We ran OFR2 on AlSe2 (P-3m1) (remark: doubtful: it includes the strain energy of another functional's geometry) and found that its relative energy E_rel (reference: P1 structure) is 78.92 meV per atom.